Calculated properties

crystal, system, method, maximum Hirshfeld spin population on a single dimethylamido ligand, Hirshfeld spin population on the formato ligand
gaseous Zr(NMe2)3(O2CH)⁺, "doublet, cation of: tris(dimethylamido)(formato)zirconium", ωB97X-D3(BJ), 0.93, 0.00